{"compound": "formation of C2H5* and I* from CH3CH2I* on the Ru(0001) slab with Cp preadsorbed at a surface density of 1.9 nm⁻²", "system": "slab area 1.59 × 10⁻¹⁴ cm² per cell", "method": "harmonic transition-state theory on optB88-vdW//rev-vdW-DF2", "remark": "the same calculation in rev-vdW-DF2 missed its lab check on clean surfaces' barriers; any barrier to entering the layer is left out; further bonds break past the saddle", "log10 of the reaction probability per collision from the gas (300 °C, if the layer doesn't block it)": 0.0}
{"compound": "scission of surface-bound (CH3)2NNH2 into surface-bound N(CH3)2 and NH2 on Mo(110) predosed with O to 10.7 atoms/nm²", "system": "slab area 1.12 × 10⁻¹⁴ cm² per cell", "method": "harmonic transition-state theory on RPBE//rev-vdW-DF2", "remark": "the layer has a lower arrangement that the search missed; any barrier to entering the layer is left out", "log10 of the reaction probability per collision from the gas (300 °C, if the layer doesn't block it)": -7.2}
{"compound": "the reaction Rh(acac)3* → Rh(CH3C(O)CHC(CH2)O)(acac)2* + H* on Rh(211) precovered with 11.2 B per nm²", "system": "1.78 nm² cell, acac: acetylacetonate", "method": "harmonic transition-state theory on rev-vdW-DF2", "remark": "this method missed its lab check on clean surfaces' barriers; may be too fast, as any rise to the separated fragments isn't counted", "log10 of the reaction probability per collision from the gas (300 °C)": 0.0}
{"compound": "Br loss from MoO2Br2* to give MoO2Br* and Br* on the Si-terminated (112) facet of tetragonal-phase MoSi2 already covered by 6.5 Br adatoms per nm²", "system": "slab area 1.24 × 10⁻¹⁴ cm² per cell", "method": "harmonic transition-state theory on optB88-vdW//rev-vdW-DF2", "remark": "the same calculation in rev-vdW-DF2 missed its lab check on clean surfaces' barriers; the layer has a lower arrangement that the search missed; the surface itself rearranges; no saddle, and the path may rise further; may be too fast, as any rise to the separated fragments isn't counted", "log10 of the reaction probability per collision from the gas (300 °C, if the layer doesn't block it)": 0.0}
{"compound": "reaction AlH3(N(CH3)3)* → AlH3* + N(CH3)3* on Al-terminated RuAl(100) precovered with 2.5 (EtCp) per nm²", "system": "slab area 1.61 × 10⁻¹⁴ cm² per cell", "method": "harmonic transition-state theory on optB88-vdW//rev-vdW-DF2", "remark": "the same calculation in rev-vdW-DF2 missed its lab check on clean surfaces' barriers; the barrier may be too high, as the path starts above the reactants' lowest state; the layer rearranges into a higher form than its reference, and a lower one may exist; the search may have missed a lower arrangement of the layer; any barrier to entering the layer is left out; only an estimate, as no saddle converged; may be too fast, as any rise to the separated fragments isn't counted", "log10 of the reaction probability per collision from the gas (300 °C, if the layer doesn't block it)": 0.0}
{"compound": "the reaction SiH3CH3* → CH3* + SiH3* on Ru/Si-terminated CsCl-type RuSi(110) precovered with 8.2 CH3 per nm²", "system": "0.97 nm² cell", "method": "harmonic transition-state theory on RPBE//rev-vdW-DF2", "remark": "the saddle has no imaginary mode on a rigid slab; the surface itself rearranges; the layer rearranges into a higher form than its reference, and a lower one may exist; the saddle is mainly another motion than the bond's breaking", "log10 of the reaction probability per collision from the gas (300 °C, if the layer doesn't block it)": -36.4}
{"compound": "reaction Ir(MeCp)(cod)* → Ir(cyclo[C(CH2)CHCHCHCH])(cod)* + H* on Ir(111) precovered with 3.7 NH per nm²", "system": "1.61 nm² cell, cod: 1,5-cyclooctadiene", "method": "harmonic transition-state theory on optB88-vdW//rev-vdW-DF2", "remark": "the same calculation in rev-vdW-DF2 missed its lab check on clean surfaces' barriers; the layer has a lower arrangement that the search missed; the search may have missed a lower arrangement of the layer; any barrier to entering the layer is left out; may be too fast, as any rise to the separated fragments isn't counted", "log10 of the reaction probability per collision from the gas (300 °C, if the layer doesn't block it)": -5.0}
{"compound": "reaction HF* → F* + H* on Si-terminated NbSi2(10-12) precovered with 16.3 F per nm²", "system": "slab area 1.53 × 10⁻¹⁴ cm² per cell", "method": "harmonic transition-state theory on optB88-vdW//rev-vdW-DF2", "remark": "the same calculation in rev-vdW-DF2 missed its lab check on clean surfaces' barriers; the layer has a lower arrangement that the search missed; the barrier may be too high, as the path starts above the reactants' lowest state; the surface itself rearranges; the layer rearranges into a higher form than its reference, and a lower one may exist; may include a further rebuilding of the surface", "log10 of the reaction probability per collision from the gas (300 °C, if the layer doesn't block it)": -10.8}